{"compound": "bare monoclinic ZrO2(-111)", "system": "surface Zr atom (bonded to 6 O, and to Cl of the adsorbate; 1.3 Å below the adsorbate-free surface's top heavy atom; one of 4 alike) beside reacted SiHCl3 (split into Cl2HSi (on O and Zr) and Cl (on Zr)), coverage 0.75 per nm²", "method": "r2SCAN+rVV10", "remark": "other products may be lower", "shortest bond length Zr-O [Å]": 2.05, "longest bond length Zr-O [Å]": 2.21, "bond length Zr-Cl (to the adsorbate) [Å]": 2.64}